{"formula": "cubic perovskite KMgF3", "case": "substitutional copper impurity at the magnesium site, 12.5% Cu", "xc": "r2SCAN", "a [angstrom]": 3.979, "average bond length at the dopant site (6 nearest neighbors) [angstrom]": 2.013, "relative change in volume per atom [%]": 0.587}
{"formula": "orthorhombic TiGeSi", "sg": "Fdd2", "xc": "MACE-MPA-0 (machine-learned potential)", "average volume per atom [Å³ per atom]": 15.0}